r²SCAN ΔSCF on r²SCAN+rVV10 geometries gives an N atom (bonded to 2 C and Hf; accepting an H bond from O; one of 3 alike) of intact adsorbed Hf(NMe2)4 on AlN(0001) with OH (θ = 3/4) and H$_{2}$O (θ = 1/4) coadsorbed on separate top-layer Al atoms (1.00 nm⁻² coverage) (remark: its lab check passed, but had no case like this; the slab has an unscreened polarization field; the surface is metastable, as it has a lower form; at best metastable, as a reacted form is lower) a N 1s XPS shift due to final-state effects, measured from the substrate's own peak of 0.53 eV.
PBEsol ΔSCF on HSE06 geometries gives an N atom (bonded to 2 H at 1.03 to 1.04 Å, 1 Si at 1.79 Å and 1 Ga at 1.99 Å; bonded to the added H; 1.2 Å into the amorphous Si3N4 from the interface at the metal face (0001) of Al0.25Ga0.75N) at interstitial H (charge +1; 1.8 Å into the amorphous Si3N4 from the interface at the metal face (0001) of Al0.25Ga0.75N) in a stack of Al$_{0.25}$Ga$_{0.75}$N capped with Si$_{3}$N$_{4}$ on its polar surfaces (remark: atoms' shifts narrowly missed their lab check; one small model of the interface; includes a wider rearrangement of the stack; a bond of the stack has broken; includes this model's interface dipole) a ΔE$_{B}$(N 1s), final-state component, referred to the average line inside the Al$_{0.25}$Ga$_{0.75}$N in the defect-free structure of 0.91 eV.